Computed values

cubic SrLaAg₂ in #225
functional: r2SCAN
reflectance (450 nm): 48 %
reflectance (550 nm): 34 %
reflectance (633 nm): 44 %
reflectance (650 nm): 40 %